r2SCAN meta-GGA predicts that Gd-substituted polar orthorhombic Hf0.75Zr0.25O2 with Gd on 6.25% of cation sites and 1.56% of the O sites vacant to compensate it (zero stress, single Hf23Zr7Gd2O63 SQS, single domain, axis 1 ∥ long axis, axis 3 ∥ P (fluorite reference)) (remark: not checked against measurements) has a piezoelectric coefficient e33 of -1.29 C/m², a piezoelectric coefficient e31 of -1.60 C/m², a piezoelectric coefficient e32 of -1.51 C/m², a piezoelectric coefficient e15 of -0.25 C/m² and a piezoelectric coefficient e24 of 0.62 C/m².